Calculated properties

[r²SCAN] wurtzite GaN [P63mc], lithium substituting for gallium next to phosphorus substituting for nitrogen (remark: Li_Ga–P_N(+2) can rearrange into a lower defect; Li_Ga–P_N can rearrange into a lower defect): E_bind (positive = bound) for (Li_Ga–P_N)^+2 from Li_Ga^+1 + P_N^+1 = 3.00 eV
[HSE06] hafnon (HfO4Si), vacancy on the hafnium sublattice next to a hydrogen interstitial: E_bind (positive = bound) for (V_Hf–H_i)^-1 from V_Hf^-2 + H_i^+1 = 2.64 eV
[r²SCAN] A-La2O3, vacancy on the oxygen sublattice next to a hydrogen interstitial (remark: the atom fills the vacancy): E_bind (positive = bound) for (V_O–H_i)^+1 from V_O^+2 + H_i^-1 = 1.69 eV
[HSE06] monoclinic HfO2 [P21/c], N on O's site next to Sn on Hf's site (remark: the host may rearrange around N_O–Sn_Hf(+5); the host may rearrange around N_O(+6); N_O(+6) may not be converged): E_bind (positive = bound) for Fermi level at the host's own trapped hole's level = -0.20 eV
[HSE06] wurtzite AlN, calcium substituting for aluminum next to zirconium substituting for aluminum: E_bind (positive = bound) for (Ca_Al–Zr_Al)^+2 from Ca_Al^+1 + Zr_Al^+1 = -0.11 eV, E_bind (positive = bound) for (Ca_Al–Zr_Al)^+1 from Ca_Al^0 + Zr_Al^+1 = 0.22 eV, E_bind (positive = bound) for (Ca_Al–Zr_Al)^0 from Ca_Al^-1 + Zr_Al^+1 = 0.61 eV, E_bind (positive = bound) for (Ca_Al–Zr_Al)^-1 from Ca_Al^-1 + Zr_Al^0 = 0.11 eV
[HSE06] zinc-blende GaSb [F-43m], silicon substituting for antimony next to zinc substituting for gallium: E_bind (positive = bound) for (Si_Sb–Zn_Ga)^-2 from Si_Sb^-1 + Zn_Ga^-1 = -0.44 eV
[PBE0] beta-Ga2O3 [C2/m], hafnium substituting for gallium next to magnesium substituting for gallium: E_bind (positive = bound) for (Hf_Ga–Mg_Ga)^+1 from Hf_Ga^+1 + Mg_Ga^0 = 0.25 eV, E_bind (positive = bound) for (Hf_Ga–Mg_Ga)^0 from Hf_Ga^+1 + Mg_Ga^-1 = 0.56 eV
[HSE06] bixbyite In2O3 [Ia-3], Sn on In's site next to a vacancy of In (remark: the host may rearrange around Sn_In–v_In(+1)): E_bind (positive = bound) for Fermi level in the middle of the gap = 0.43 eV